Computed values

At the GGA-PBE level, the (100) surface of PdNi (Pmmn) (8.1 Å film) shows an E_surf of 1.8 J m⁻².
According to optB88-vdW, a neutral Br vacancy in VBrCl (Cm) (36-atom cell) has a total magnetization of the cell of 1 Bohr magnetons and a largest local magnetic moment (spin contribution) of 2.880 Bohr magnetons.